Q: What does r2SCAN+rVV10 with HSE06 band edges give for the SiO2(001) [I-42d]/C-type Pr2O3(100) heterojunction (remark: 4f levels left out)?
A: The VBO (SiO2 − Pr2O3) is -2.51 eV and the CBO (SiO2 − Pr2O3) is 0.270 eV.

Q: What does r2SCAN+rVV10 give for the tetragonal Hf2Si(101)/cubic Cu3Au(100) interface?
A: The work of separation is 3.64 J/m^2, the minimum atom–atom distance between film and substrate is 2.35 Å and the contact potential difference Φ(Hf2Si) − Φ(Cu3Au) is -1.07 eV.

Task: estimate the r2SCAN+rVV10 with HSE06 band edges result for the In(101)/TiO2-terminated SrTiO3(001) interface.
Answer: barrier height ΦBn 0.133 eV

Q: What does r2SCAN+rVV10 give for the monoclinic Pt5Se4(001)/cubic Li2Te(110) interface (remark: this method failed a lab check: work of separation)?
A: The work of separation is 0.833 J/m^2.

Q: What does r2SCAN+rVV10 with HSE06 band edges give for P63/mmc Tb(10-11) on Fm-3m NaH(100) (remark: this method failed a lab check: a barrier's change between two metals on one substrate; 4f levels left out)?
A: The barrier height ΦBn is 0.869 eV and the barrier height ΦBp is 4.03 eV.

Task: estimate the r2SCAN+rVV10 with HSE06 band edges result for ZrSe3 monolayer contacted by graphite (remark: this method failed a lab check: a barrier's change between two contacts, against spectra).
Answer: barrier height ΦBn 0.381 eV and barrier height ΦBp 0.843 eV

Task: estimate the r2SCAN+rVV10 with HSE06 band edges result for P4/mmm PdHg(101) on R-3 ZnPtF6(01-12) (remark: this method failed a lab check: a barrier's change between two metals on one substrate).
Answer: barrier height ΦBn 0.653 eV and barrier height ΦBp 3.61 eV

Q: What does r2SCAN+rVV10 with HSE06 band edges give for the tetragonal AgYTe2(100)/TiO2(100) [P4_2/mnm] heterojunction, lattice match 2?
A: The VBO (AgYTe2 − TiO2) is 2.91 eV and the CBO (AgYTe2 − TiO2) is 0.969 eV.

Task: estimate the r2SCAN+rVV10 with HSE06 band edges result for P213 CoSi(100) on Fm-3m MnO(100) (remark: this method failed a lab check: a barrier's change between two metals on one substrate).
Answer: barrier height ΦBn 0.893 eV and barrier height ΦBp 2.12 eV

Task: estimate the r2SCAN+rVV10 with HSE06 band edges result for the cubic Rb2S(111)/hexagonal MoTe2(0001) heterojunction.
Answer: VBO (Rb2S − MoTe2) 0.500 eV and CBO (Rb2S − MoTe2) 2.25 eV

Task: estimate the r2SCAN+rVV10 result for the fcc Pt(111)/rutile IrO2(110) interface, lattice match 3.
Answer: work of separation 2.21 J/m^2, minimum atom–atom distance between film and substrate 2.02 Å and contact potential difference Φ(Pt) − Φ(IrO2) -0.198 eV

Task: estimate the r2SCAN+rVV10 result for the cubic CdS(110)/rhombohedral RbLaS2(10-14) interface.
Answer: work of separation 0.663 J/m^2, minimum atom–atom distance between film and substrate 2.63 Å and interfacial dipole energy 1.72 eV

Q: What does r²SCAN give for tetragonal CdIn2GeN4 (space group I-42m, #121)?
A: The magnetic moment is 0.00 μB/atom.

Q: What does r2SCAN+rVV10 with HSE06 band edges give for the orthorhombic Sn2S3(101)/tetragonal Bi2O2Se(103) heterojunction?
A: The VBO (Sn2S3 − Bi2O2Se) is 0.671 eV and the CBO (Sn2S3 − Bi2O2Se) is 0.947 eV.

Task: estimate the r2SCAN+rVV10 result for Fm-3m HfN(100) on F-43m AlAs(110) (remark: this method failed a lab check: work of separation).
Answer: work of separation 1.49 J/m^2

Q: What does r²SCAN give for tetragonal AuTl2 (space group I4/mcm, #140)?
A: The modulus of rigidity (G) is 8 GPa and the Young's modulus (Y) is 23 GPa.